## trigonal Hf2S2SeTe (space group P3m1, trigonal)
BEEF-vdW results
formation enthalpy: -1.33 eV atom⁻¹

## monoclinic yttrium scandium indium selenide (Y2ScIn3Se6) (space group C2/m, monoclinic)
DFT-HSE06 results
formation enthalpy: -1.43 eV atom⁻¹